DFT results

| Compound | Symmetry | Functional | Remark | E_mix (ref. ZnScAlO₄ and ZnInAlO₄, both Imma) [meV per atom] |
|---|---|---|---|---|
| Zn2ScInAl2O8 | C2/m | hybrid DFT (HSE06) | doubtful: it includes the strain energy of another functional's geometry | 4.996 |